| crystal | symmetry | case | theory | remark | result |
|---|---|---|---|---|---|
| AlCuNiTi | F-43m, #216 | +1% (001) biaxial strain, out-of-plane dimension fixed | HSE06 | - | density of states within about 0.2 eV of the Fermi energy 0.333 states/eV per atom; mean carrier speed at the Fermi energy 4.304 10⁵ m/s; elastic strain energy 2.730 meV atom⁻¹; mean biaxial stress (tension positive) 3.273 GPa |
| ZnHgMgS$_{3}$ | Pmm2, #25 | - | PET-OMat-S (machine-learned potential) | - | modulus of rigidity (Hill average) 22.23 GPa; Hill-averaged Young's modulus 59.04 GPa; Voigt-Reuss-Hill Poisson ratio ν$_{VRH}$ 0.328; polycrystalline longitudinal sound velocity 4.346 km s⁻¹; polycrystalline transverse sound velocity 2.200 km s⁻¹; Debye temperature from elastic constants 257.1 K |
| Ga$_{4}$Ti$_{2}$Ca | I4/mmm, #139 | - | PET-OMAD-S (machine-learned potential) | - | ΔE$_{f}$ -0.49 eV atom⁻¹ |
| AlCu$_{2}$Ta | Fm-3m, #225 | - | LDA | - | V/N 13.3 Å^3/atom |
| Cu4Zr2Se3S3 | Cm | -3% biaxial strain in the (001) plane | r2SCAN | - | lowest zone-center optical phonon frequency (negative if imaginary) 26.66 cm^-1 |
| VZnAgS$_{3}$O | P1, #1 | - | PBEsol+U | - | orientationally averaged effective hole mass (harmonic average) 0.870 m₀; energy relative to the composition-weighted average of AgZnVO$_{4}$ and AgZnVS$_{4}$ in their I-4 forms -3.604 meV atom⁻¹ |
| In$_{2}$PSb | R3m, #160 | P = 6 GPa | WC | - | density of states within about 0.2 eV of the Fermi energy 0.040 states/eV per atom |
| AgPdSc$_{2}$ | Fm-3m, #225 | - | MACE-MPA-0 (machine-learned potential) | - | modulus of rigidity (Hill average) 29.04 GPa; Hill-averaged Young's modulus 77.85 GPa; elastic stiffness constant C$_{11}$ 109.8 GPa; elastic stiffness constant C$_{12}$ 67.08 GPa; elastic stiffness constant C$_{44}$ 35.65 GPa; Voigt-Reuss-Hill Poisson ratio ν$_{VRH}$ 0.341 |
| Nb$_{8}$AsP$_{7}$ | Cmm2, #35 | (010) biaxial strain, ε = +1.6% | HSE06 | - | theoretical electronic band gap 0.00 eV |
| InB$_{4}$NAs$_{4}$ | R3m, #160 | - | B1WC | - | theoretical electronic band gap 1.07 eV |
| HgCdS$_{2}$ | P3m1, #156 | (0001) biaxial strain, ε = +1.2% | PBEsol | without LO-TO splitting | maximum zone-center phonon frequency (no LO-TO splitting) 285 cm^-1 |
| HgRb$_{2}$Se$_{2}$ | I4/mmm, #139 | - | r2SCAN | - | orientationally averaged effective hole mass (harmonic average) 1.144 m₀ |